| compound | symmetry | functional | result |
|---|---|---|---|
| C2H10CdCl4N2 | P21/c | r²SCAN+rVV10 | avg. Bader vol. (N) 13.0 Å^3; avg. Bader vol. (H) 4.2 Å^3; avg. Bader vol. (Cd) 15.5 Å^3; avg. Bader vol. (C) 8.4 Å^3; avg. Bader vol. (Cl) 31.3 Å^3 |
| Sr2IrPtGa4 | Amm2 | DFT (r2SCAN) | bulk modulus B 65 GPa |
| NaAs4O6At | P6/mmm | r²SCAN+rVV10 | E_above_hull 0.0 meV/atom; theoretical density 4.82 g/cm^3; formation enthalpy with spin-orbit coupling -1.277 eV per atom |
| C6H11N3 | C2/c | r²SCAN+rVV10 | me* (DOS) 6.2 m_0; effective density of states in the conduction band at 300 K 3.9e+20 cm^-3; gap to the next-higher conduction band 0.06 eV; hole effective mass 12 m_0; hole density-of-states effective mass 11 m_0; valence-band effective DOS at 300 K 8.9e+20 cm^-3 |
| C14H11N3O2 | P-1 | r²SCAN+rVV10 | ∂Eg/∂p -50.4 meV/GPa; calculated slope of Eg versus the natural logarithm of volume 0.52 eV; calculated dE_g^dir/d ln V 0.22 eV; modulus of hydrostatic compression 10.3 GPa |
| Ba2LuO4 | I4/mmm | DFT (r2SCAN) | single-crystal elastic constant C11 171 GPa; single-crystal elastic constant C12 48.6 GPa; single-crystal elastic constant C13 65.2 GPa; single-crystal elastic constant C33 172 GPa; single-crystal elastic constant C44 38.1 GPa; single-crystal elastic constant C66 49.1 GPa |
| Cd4MnSe5 | I-4 | hybrid DFT (HSE06) | calculated energy band gap 1.8 eV |
| Ti4C3N | Pm-3m | DFT (r2SCAN) | mean atomic volume 10 Å3/atom |
| Ti2Ru3Ge | Cmmm | DFT (r2SCAN) | electric field gradient (EFG) Vzz at titanium nuclei -1.70 ×10²¹ V/m²; ηQ(Ti) 0.14; size of the Ti NMR quadrupolar coupling CQ 10.2 MHz; highest NQR transition frequency for Ti 2.17 MHz; electric field gradient (EFG) Vzz at germanium nuclei 5.69 ×10²¹ V/m²; ηQ(Ge) 0.12 |
| Rh5CuZn4 | P4/mmm | DFT (r2SCAN) | Im ε_inter at ħω = 3 eV 12; Im ε_inter at ħω = 5 eV 4.7 |
| MoRh2Ir | Cmcm | DFT (r2SCAN) | C_abs/V of a small sphere in water (400–700 nm) 5.4 μm²/μm³; C_abs/V of a small sphere in water (700–1350 nm) 2.7 μm²/μm³ |
| Mn2RhI6 | C2/m | r²SCAN+U+rVV10 shifted to the HSE06 gap | refractive index in the long-wavelength limit 2.41; clamped-ion dielectric permittivity ε(∞) 5.79; optical constant n at 589 nm 2.69; optical anisotropy Δn in the long-wavelength limit 0.131; optical birefringence at 589 nm 0.228; optical absorption edge at 1 μm⁻¹ (direct transitions only) 1.58 eV |